Within r2SCAN, CaMg2Pt2 [P4/mbm] is found to have a calculated fundamental gap including spin–orbit effects of 0.00 eV.